Calculated properties

Task: estimate the DFT (PBEsol) result for a neutral Cs vacancy in CsTaP2O8 (C2/m) (48-atom cell).
Answer: largest spin moment on one atom 0.065 μB

Q: What does HSEsol give for tetragonal intermetallic Co2Ni3 (I4/mmm)?
A: The largest spin moment on one atom is 2.123 μB.

Q: What does hybrid DFT (HSE06) give for tetragonal intermetallic ZrTiSn (I4/mmm) (remark: doubtful)?
A: The largest spin moment on one atom is 0.998 μB.

Q: What does hybrid DFT (HSE06) give for tetragonal Ba2LaCo2TaO8 (P4/mmm)?
A: The largest spin moment on one atom is 2.619 μB.

Task: estimate the r²SCAN+rVV10 result for Mg3CoF8 (C2/m).
Answer: largest spin moment on one atom 2.769 μB

Q: What does HISS give for tetragonal CeCuOS (P4/nmm)?
A: The largest spin moment on one atom is 0.916 μB.

Q: What does HSEsol give for the orthorhombic barium strontium rhodium oxide BaSr2RhO5 (100) surface (Immm) (7.6 Å thin film)?
A: The largest spin moment on one atom is 0.601 μB.

Q: What does DFT (r2SCAN) give for the monoclinic nickel vanadium oxide NiVO4 (110) surface (C2/c) (13.6 Å thin film)?
A: The largest spin moment on one atom is 1.536 μB.

Q: What does r²SCAN-L give for tetragonal calcium magnesium vanadium oxide CaMg6VO8 (P4/mmm)?
A: The largest spin moment on one atom is 2.564 μB.

Q: What does DFT (r2SCAN) give for the trigonal strontium ruthenium osmium oxide SrRuOsO6 (11-20) surface (P312) (7.9 Å thin film) (remark: doubtful)?
A: The largest spin moment on one atom is 1.735 μB.

Task: estimate the PBEsol+SOC result for the cubic CoSeS (001) surface (P213) (5.6 Å thin film).
Answer: largest spin moment on one atom 0.893 μB and largest orbital moment on one atom, in size 0.084 μB

Q: What does DFT (r2SCAN) give for Au at the Pd position (site 2 of 4) in tetragonal intermetallic YV2Pd9 (P4/mmm) (1-in-18 replacement)?
A: The largest spin moment on one atom is 1.672 μB.